Computed values

At the r2SCAN meta-GGA level, Fe$_\text{Ti}$ in corundum-type Ti$_{2}$O$_{3}$ (1 in 16) shows a substitution energy E$_{sub}$ of 3.20 eV.
According to PBEsol+SOC, neutral V$_\text{Ge}$ (site 1 of 2) in YGe$_{2}$TaO$_{8}$ in I-4m2, tetragonal (36-atom cell) has a net spin magnetisation per cell of 3.999 μ_B, a maximum spin magnetic moment on a single atom of 0.617 μ_B and a highest atom-resolved orbital moment m$_{L}$ in absolute value of 0.005 μ_B.
According to r2SCAN meta-GGA, ZrFeCo4 in F-43m has a maximum spin magnetic moment on a single atom of 3.106 μ_B.
At the r2SCAN+SOC level, the (11-20) face of Y$_{2}$C in P-3m1, trigonal (3.5 Å film) shows a calculated E$_{g}$ of 0.00 eV. Measurements on bulk Y2C (R-3m) find a band gap of 0 eV (metallic, no gap).
At the DFT (PBEsol) level, Al substituting for Cd in Cs2CdI4 in P21/m (1 in 4) shows a calculated maximum gap around the Fermi energy of 1.936 eV and a calculated highest occupied to lowest unoccupied eigenvalue gap of 0.372 eV.
According to mBEEF, the (100) face of NiAl$_{2}$ in I4/mmm, tetragonal (8.0 Å film) has a workfunction of 4.76 eV.
At the HSE06 hybrid DFT level, the (101) face of YPdAs$_{2}$ in P4/nmm, tetragonal (11.1 Å film) shows a workfunction of 4.61 eV.
According to SevenNet-l3i5 (machine-learned potential), Mg$_{2}$GeO$_{4}$ in Imma, orthorhombic has a formation energy from the elements of -2.30 eV/atom.
At the HSE06 hybrid DFT level, the (11-20) face of KLiS in P6$_{3}$/mmc, hexagonal (8.3 Å film) shows a ⟨d$_{NN}$⟩ of 2.532 Å, a film thickness measured between the outermost atomic centers of 6.534 Å and a shortest interatomic distance d$_{min}$ of 2.199 Å.
At the HSE06 hybrid DFT level, AgHg$_{2}$AlTe$_{4}$ in I-42m, tetragonal shows a compression modulus of 43 GPa.
At the rev-vdW-DF2 level, Bi$_{4}$Te$_{4}$SO in P2/m, monoclinic (remark: doubtful: the cell and its end members may not have kept one structure) shows a Bi$_{2}$Te$_{2}$S–Bi$_{2}$Te$_{2}$O mixing energy (R-3m endmembers as reference) of 20.42 meV/atom.
According to r2SCAN+D3(BJ)-ATM, the (100) face of Hf$_{2}$PdCu$_{2}$ in P4/mbm, tetragonal (10.2 Å film) has a calculated E$_{g}$ of 0.00 eV.
At the HSE06 hybrid DFT level, the (11-20) face of Ba$_{4}$SSe$_{3}$ in R-3m, rhombohedral (6.9 Å film) shows a surface formation energy of 0.70 J/m2.
At the HSE06 hybrid DFT level, TiNbV in P4/nmm, tetragonal shows a density of electronic states g(E) within roughly 0.4 eV on either side of the Fermi level of 1.006 states/eV per atom.
According to HSE06 hybrid DFT, Cl$_\text{O}$ in La$_{2}$Y$_{2}$Ge$_{2}$O in I4/mmm, tetragonal (1 in 5) has a substitution energy E$_{sub}$ of 4.75 eV.
According to HISS, HfZr4TiN6 in P3m1 has a density of electronic states g(E) within roughly 0.4 eV on either side of the Fermi level of 0.267 states/eV per atom.
According to HSE06 hybrid DFT, Bi$_\text{Pb}$ (site 1 of 4) in Pb$_{7}$Se$_{2}$Te$_{5}$ in P-1, triclinic (1 in 14) has a calculated maximum gap around the Fermi energy of 0.849 eV and a calculated highest occupied to lowest unoccupied eigenvalue gap of 0.000 eV.
At the r2SCAN meta-GGA level, the (001) face of PtNi$_{2}$ in I4$_{1}$/amd, tetragonal (5.5 Å film) shows a workfunction of 5.17 eV.
According to PBEsol+DMFT, TaNb3W3Mo in R3m has a long-time d-shell moment in the paramagnet (maximum over sites) of 0.065 μ_B and a largest unscreened (instantaneous) d-shell local moment of 1.736 μ_B.
According to r2SCAN meta-GGA, the (100) face of Ti$_{3}$Ge$_{2}$ in P4/mbm, tetragonal (13.5 Å film) has a ⟨d$_{NN}$⟩ of 2.587 Å, a film thickness measured between the outermost atomic centers of 12.15 Å and a shortest interatomic distance d$_{min}$ of 2.559 Å.
According to r2SCAN meta-GGA, Hf$_{6}$Re$_{2}$WPt$_{3}$ in Cmmm, orthorhombic has a compression modulus of 202 GPa.
According to DFT-LDA, the (100) face of CaRhSi in P4/nmm, tetragonal (10.2 Å film) has a workfunction of 3.63 eV.
According to r2SCAN meta-GGA, neutral Pb$_\text{Te}$ (next to 3 K, 1 Pb and 2 Zr) in K$_{2}$PbZrTe$_{4}$ in P2/m, monoclinic (32-atom cell) has a mean radial shift ⟨Δr⟩ of the defect's first neighbours (negative if inward) of 0.075 Å and a greatest distance moved by any host atom of 0.295 Å.
According to optB88-vdW, Si substituting for Ge (site 1 of 3) in La2Pt3HfGe4 in C222 (1 in 12) has a density of electronic states g(E) within roughly 0.4 eV on either side of the Fermi level of 0.389 states/eV per atom.